Calculated properties

r²SCAN+rVV10 predicts that La2BaO2 [#139] has a maximum magnetic moment on an individual atom of 0.25 Bohr magnetons, a magnetization of 0.00 T, a magnitude of the spin polarization at the Fermi level of 0.00 % and an energy of the lowest non-ferromagnetic order relative to the ferromagnetic state of -7 meV per magnetic atom.